Simulation summary

Within harmonic transition-state theory on optB88-vdW//rev-vdW-DF2, dissociation of adsorbed SiH₃CH₂CHCH₂ into adsorbed SiH₂CH₂CHCH₂ and an adsorbed H atom on Si-terminated IrSi(011) (axes b < a < c) (remark: the same calculation in rev-vdW-DF2 missed its lab check on barriers; it probably has a faster way to split) is found to have a log10 kb (s⁻¹ per site, unit coverages) at 300 °C of -1.3 and a log10 of the reactive sticking probability at 300 °C of -0.3.

the gas-phase dissociation NiCp(allyl) → Ni(allyl) + Cp was studied in ωB97M-V//ωB97X-D3(BJ) (remark: not checked against measurements), where its bond dissociation energy at 0 K equals 3.74 eV.

H2 adsorbed on amorphous HfO2 with 6.7 OH per nm², carrying the product of Ru(tmm)(CO)3 → Ru(tmm)(CO)2* + CO (simulation cell cross-section 1.19 nm²) was studied in rev-vdW-DF2//r2SCAN+rVV10 (remark: not checked against measurements; one patch of a glass that a learned potential made), where its adsorption energy for molecular (undissociated) adsorption, negative if favorable equals -0.12 eV.

the gas-phase reaction GaH2(NEt2) → GaH(NEt2) + H was studied in a collision-limit estimate on r2SCAN-D4//PBE0-D3(BJ) (remark: not checked against measurements), where its upper-bound log10 k(p→∞) at 200 °C, with k in s⁻¹ equals -19.4, its upper-bound log10 k(p→∞) at 300 °C, with k in s⁻¹ equals -13.1 and its upper-bound log10 k(p→∞) at 400 °C, with k in s⁻¹ equals -8.6.

O-vacancy defect near the interface between HfSiO₄ and Si(001) (depth 0.4 Å in a-HfSiO₄ from interface 1, top Si(001) face/HfSiO₄, site bound to 1 Si and 1 Hf) was studied in HSE06 (remark: one site in one model), where its total spin moment in charge state +1 equals 1 μB, its shortest Si–Hf separation across the vacancy, charge state +1 equals 3.16 Å and its largest Hirshfeld-projected spin on any one atom, an Si atom, charge state +1 equals 0.34 μB.

Within LAK ΔSCF on r2SCAN geometries, a Ga atom (neighbours O at 1.87, 1.90 and 1.92 Å; H at 1.53 Å; nearest metal Ga at 2.96 Å; 1.53 Å from the defect) at an O vacancy holding one H (charge -1; as H on metal; the missing O was bonded to 3 Ga; nearest metals Ga at 1.9 Å, Ga at 2.4 Å, Ga at 2.5 Å, Ga at 2.7 Å and Zn at 3.4 Å) in amorphous InGaZnO4 (cooled at 3 K/ps) (remark: not checked against measurements; a learned potential made the glass; it may ionize in a larger cell; metals trap two of the electrons, and in HSE06 such forms are almost never as stable as charge +1; without the cell's charged background, about 0.2 eV higher per unit of positive charge) is found to have a Ga 2p core-level binding energy shift relative to the Ga average in the defect-free film of 0.09 eV.

an O dangling bond (backed by three Hf) near the interface of amorphous HfO2 on monolayer MoS2 (2.0 Å into the amorphous HfO2 from interface 1) was studied in r2SCAN+rVV10 (remark: one site in one model; shallow levels aren't counted; the carrier is trapped on other atoms nearby), where its most stable charge state for EF at the valence band maximum of monolayer MoS₂ equals 0.00 e and its stable charge state with the Fermi level at the conduction band minimum of monolayer MoS₂ equals -1 e.

Within transition-state theory on optB88-vdW//r2SCAN+rVV10, the reaction C2F3O2* + H* → CF3COOH at a full inhibitor layer of CF3COOH (bound by CF3COOH + NH2* → C2O2F3* + NH3; 3.4 per nm²) on a-Si₃N₄ surface bearing 4.3 NH₂ groups and 4.3 NH groups per nm² (simulation cell cross-section 1.16 nm²) (remark: r2SCAN+rVV10 missed its lab check on layers' densities and losses; its edge-sharing tetrahedra may be unusually reactive; no saddle was found; one patch of a glass that a learned potential made; the loss may only thin the layer; the slab has a lower form; with estimated vibrations) is found to have a log10 of the site-normalised net rate (s⁻¹) at 150 °C, parallel reactions not considered of -25.3, a log10 of the site-normalised net rate (s⁻¹) at 250 °C, parallel reactions not considered of -17.1, a log10 of the site-normalised net rate (s⁻¹) at 350 °C, parallel reactions not considered of -11.5 and a log10 of the site-normalised net rate (s⁻¹) at 450 °C, parallel reactions not considered of -7.5.

Within RPBE, Se segregated at the Σ9 (221)[11̄0] symmetric tilt grain boundary in fcc Cu (1 solute atom per 0.77 nm²) (remark: only its sign in r2SCAN was checked against measurements) is found to have a Rice-Wang ΔW_sep per solute, most favorable free-surface site on either side of the fracture (< 0 embrittling) of -1.74 eV.

An ordered monolayer of the alkyne C6H10 (R-C≡CH → RCC* + ½ H2, R = butyl) on Ru(0001) (clean surface) was studied in optB88-vdW on rev-vdW-DF2 geometries (remark: not checked against measurements; a small difference, which magnifies errors), where its incremental reaction energy per added molecule (3.97 → 4.54 nm⁻², negative if exothermic) equals -2.1 eV and its incremental reaction energy per added molecule (4.54 → 5.29 nm⁻², negative if exothermic) equals -2.6 eV.

The Si primary knock-on atom (PKA) in silicon [Fd3̄m] (struck atom bonded to 4 Si, 144 atoms per cell, 0 K, momentum transfer along [-1 0.19 0], 47° off the direction to a bonded atom, Si lying 4.3 Å downrange at a lateral offset of 1.5 Å) was studied in r2SCAN molecular dynamics, where its maximum kinetic energy of any atom other than the PKA at a recoil energy of 6.91 eV equals 1.1 eV, its maximum kinetic energy of any atom other than the PKA at a recoil energy of 9.95 eV equals 2.5 eV, its maximum kinetic energy of any atom other than the PKA at a recoil energy of 11.9 eV equals 1.4 eV, its maximum kinetic energy of any atom other than the PKA at a recoil energy of 14.3 eV equals 1.9 eV, its maximum kinetic energy of any atom other than the PKA at a recoil energy of 17.2 eV equals 2.8 eV and its maximum kinetic energy of any atom other than the PKA at a recoil energy of 20.6 eV equals 3.3 eV.

the aqueous equilibrium [Ni(H2O)6]²⁺ + C6H5O⁻ ⇌ [Ni(C6H5O)(H2O)5]⁺ + H2O (ligand, in any protonation state: phenolate) was studied in ωB97M-V/SMD//B3LYP-D4 with 12 explicit outer waters (remark: this method missed its lab check; the method's mean absolute error on like measurements is 1.8 log units), where its decadic logarithm of the complexation constant at 25 °C equals 4.9 and its ΔrG° at 25 °C equals -28.0 kJ/mol.

interstitial F in non-crystalline In-Ga oxide of metal ratio In:Ga = 1:5 (Fermi level at the conduction band edge, relative to ½F₂) was studied in HSE06 (remark: a learned potential made the glass; not checked against measurements), where its standard deviation of the formation energy over sites, charge state -1 equals 0.25 eV.

a neutral Li atom interacting with a neutral Sb atom in vacuum (lowest-lying state found, measured from the free-atom dissociation limit) was studied in scalar-relativistic r2SCAN (remark: not checked against measurements), where its interaction energy at a separation of 1.4 Å equals 8.239 eV, its interaction energy at a separation of 1.5 Å equals 5.998 eV, its interaction energy at a separation of 1.6 Å equals 3.968 eV, its interaction energy at a separation of 1.8 Å equals 1.349 eV, its interaction energy at a separation of 2 Å equals -0.138 eV and its interaction energy at a separation of 2.2 Å equals -1.079 eV.

Within r2SCAN+rVV10, a free-standing (111) slab of polar orthorhombic (Pca21) Hf₀.₅Zr₀.₅O₂ with 5 cation layers (polar axis c, Hf and Zr in alternate planes, at -3% biaxial strain, bare, faces named by its polarization as cut) (remark: not checked against measurements; the film left that phase as it relaxed, and what it became depends on the search) is found to have a mean QTAIM charge of the cations in cation plane 1 from the surface at the positive end of the polarization of 2.67 e, a mean QTAIM charge of the cations in cation plane 2 from the surface at the positive end of the polarization of 2.68 e, a mean QTAIM charge of the cations in cation plane 3 from the surface at the positive end of the polarization of 2.68 e, a mean QTAIM charge of the cations in cation plane 4 from the surface at the positive end of the polarization of 2.68 e and a mean QTAIM charge of the cations in cation plane 5 from the surface at the positive end of the polarization of 2.67 e.

the wet-etch step in which aqueous H₂PO₄⁻ breaks the Ga-O bond of the Ga₂O₃ cluster model Ga(OH)₂(H₂O)-OGa(OH)₂(H₂O) (1 M etchant, 3 more waters treated explicitly, bond from the metal to the incoming group forms first) was studied in ωB97M-V/SMD//B3LYP-D4 (remark: this method missed its lab check; includes the metal's uptake of water; the metal may hold too few waters; forms with a further bridge, which can be much lower, were left out), where its electronic energy ΔE of the prereaction complex referenced to the free reactants equals -96.2 kJ/mol, its ΔE_elec of TS1 (Ga-O formation) vs. separated reactants equals -77.9 kJ/mol, its ΔE_elec (separated reactants → INT, bond intact, new metal-bound group other than H2O) equals -117.2 kJ/mol, its electronic energy change from the isolated reactants to transition state 2 (Ga-O bond dissociation) equals -97.1 kJ/mol and its E_elec(PC) rel. to isolated reactants equals -100.5 kJ/mol.

Within r2SCAN+rVV10, the ligand transfer F* + Si(CH3)4 → CH3* + SiF(CH3)3, which hands CH3 to a top Zr atom (originally bonded to 5 F and 3 O) on ZrO₂(1̄11) (monoclinic, fluorinated surface, 18.0 F/nm²) (1.33 nm^2 surface supercell) (remark: the starting site has a lower form; the surface is metastable, as it has a lower form) is found to have a ZPE contribution to the adsorption energy of the unreacted adsorbed state of 0.02 eV.

Within RPBE on rescaled r2SCAN geometries, a free-standing (101) slab, 1.12 nm thick, of copper dialuminide [I4/mcm] (slab of 18 atomic layers cleaved to leave Al 0.34 Å above the underlying Cu plane on each face) (remark: partly reconstructed from the ideal cut) is found to have a DOS at EF of 0.366 states/(eV atom).

A complex of a vacant C site and C-site N in 4H-silicon carbide (4H polytype, charge 0, spin 1/2, on the hexagonal site of C and the quasi-cubic site of C, about Cs symmetry, nucleus: Si with 3 C at 1.88 to 1.92 Å and 1 Si at 2.63 Å, with the most spin, mean of 2 alike) was studied in DD-PBE0 on HSE06 geometries (remark: the isotropic part lacks core polarization), where its ²⁹Si isotropic hyperfine coupling constant equals -208 MHz and its ²⁹Si anisotropic hyperfine parameter b (with A∥ = a + 2b) equals -29.0 MHz.

Within r2SCAN+rVV10, the reaction O-H* + WCl5 → O-WCl4* + HCl at a full inhibitor layer of bis(dimethylamino)dimethylsilane (bound by SiMe2(NMe2)2 + H* → SiC4H12N* + C2H7N; 2.1 per nm²) on amorphous SiO2 with 4.1 OH per nm² (1.45 nm² cell) (remark: an unconfirmed saddle; one patch of a glass that a learned potential made; the slab has a lower form) is found to have a H–Cl distance between the reacting atoms in the transition state of 1.30 Å, a W–O distance between the reacting atoms in the transition state of 1.87 Å, a shortest reacting O–H distance at the TS (of 3) of 0.96 Å, a transition-state O···H separation, maximum of 3 reacting pairs of 3.55 Å and a W–Cl distance between the reacting atoms in the transition state of 2.65 Å.

Within dielectric-dependent range-separated hybrid r2SCAN, O₂-for-Se substitution in a free-standing octahedral (1T) SnSe₂ monolayer (remark: the same atoms are lower as another defect; one charge is never the lowest in HSE06 (negative U); such values missed their lab check) is found to have a (+/2+) CTL above the VBM of 0.70 eV, a (+/2+) CTL below the CBM of 1.66 eV and a position of the +2/+1 defect transition level relative to E_vac of -6.34 eV.

an Au cluster of 6 atoms on θ-TaN(0001) with the next N layer fully replaced by NH (most stable configuration found, no reaction with the surface) was studied in RPBE (remark: the same calculation in r2SCAN+rVV10 missed its lab check; a larger cell may hold a lower, longer shape; the program warned about an electronic state; an idealized termination), where its E_(N−1) + E1 − EN (adsorbed clusters and isolated adatom) equals 1.63 eV.

N2O adsorbed on hydroxylated wurtzite ZnO(10-10), with 3.0 terminal OH, 3.0 bridging OH and 3.0 H2O per nm² (coverage 0.75 per nm², intact) was studied in HSE06-D3//r2SCAN+rVV10 (remark: not checked against measurements), where its adsorption energy, defined as E(adsorbate/surface) − E(surface) − E(free adsorbate) equals -0.29 eV.

Within harmonic transition-state theory on RPBE//rev-vdW-DF2, H loss from C₂H₆* to give C₂H₅* and H* on the Si-terminated (210) facet of TiSi (axis convention b < c < a) is found to have a log10 kb (s⁻¹ per site, unit coverages) at 300 °C of 8.2 and a log10 of the reactive sticking probability at 300 °C of -14.5.